{"compound": "Si2H6(ads) on clean Pd(111)", "system": "coverage 0.95 per nm², reacted: split into 2 × SiH (on Pd) and 4 × H (on Pd), 4 Si-H and 1 Si-Si bonds opened", "method": "vdW-DF2", "min. d(Si–Pd), adsorbate Si to surface Pd [Å]": 2.27}
{"compound": "Mo-decorated Σ9 (114)[1-10] symmetric tilt grain boundary in bcc W", "system": "substituting for W, 2.35 solute atoms per nm²", "method": "r2SCAN + Landauer transport", "remark": "this method missed its lab check on pure metals' clean boundaries; may not be converged", "solute contribution to the specific grain boundary resistance [fΩ m²]": 0, "area-normalized resistance [fΩ m²]": 1.33, "mean electron reflection probability [%]": 53.6, "Landauer G/A [×10¹⁵ S/m²]": 0.4036}
{"compound": "ZrSiO4", "space_group": "#141", "system": "C_{i}", "method": "HSE06 hybrid DFT", "distance between C and its nearest neighbor O in the +4 charge state [Å]": 1.38, "distance between C and its nearest neighbor O in the +2 charge state [Å]": 1.23, "distance between C and its nearest neighbor O in the 0 charge state [Å]": 1.27, "distance between C and its nearest neighbor O in the -1 charge state [Å]": 1.37, "distance between C and its nearest neighbor O in the -2 charge state [Å]": 1.47}
{"compound": "reaction ZrCp2Cl* → ZrCpCl* + (Cp)* on Al-terminated D023-ZrAl3(110)", "method": "harmonic transition-state theory on r2SCAN+rVV10//rev-vdW-DF2", "remark": "the same calculation in rev-vdW-DF2 missed its lab check on barriers; the barrier may be far too high, as the path may not begin at the reactant's lowest pose", "log10 k_f(200 °C) in s⁻¹": 5.6, "log10 k_f(300 °C) in s⁻¹": 6.9, "log10 k_f(400 °C) in s⁻¹": 7.9, "log₁₀(k_−1/s⁻¹), reverse step, per site with θ = 1 for each reacting adsorbate, T = 300 °C": 3.4}